Computed values

1. H-terminated Si(111) (one H per surface Si atom), band of the rock of CH3 bonded to N (mixed with the rock of CH3 bonded to C; the higher in wavenumber of 2 such; 3 modes per cell) at the reacting site after the step Si-H* + Hf(NEtMe)4 → Si-Hf(NEtMe)3* + HNEtMe, 1.2 nm² cell: r2SCAN+rVV10 (remark: the product may have lower forms) mean harmonic wavenumber weighted by IR intensity 1237 1/cm
2. α-cristobalite SiO2(101) with 4.9 single silanols per nm², band of the Si-O stretch of O bonded to Hf and Si (mixed with the Hf-O stretch of O bonded to Hf and Si; one mode per cell) at the reacting site after the step Hf-O-H* + ZrCl4 → Hf-O-ZrCl3* + HCl (earlier: HfCl4 binds at O-H and loses Cl as HCl, then H2O replaces the grafted group's Cl with OH, releasing HCl (three times)), 1.6 nm² cell: DFT (PBEsol) (remark: such values missed their lab check in r2SCAN+rVV10; the product may have lower forms) band position (harmonic approximation) 1013 1/cm